1. SZr (space group P4/nmm, tetragonal), +3% biaxial strain in the (110) plane, other dimensions held: DFT (r2SCAN) density of states within about 0.2 eV of the Fermi level 0.677 states/eV per atom, mean Fermi velocity 4.555 10⁵ m/s, energy relative to the unstrained cell 26.73 meV/atom, mean in-plane stress, positive in tension 7.177 GPa
2. FO₃Pb₂Sc (space group P4/nmm, tetragonal): DD-r2SCANH calculated band gap 3.54 eV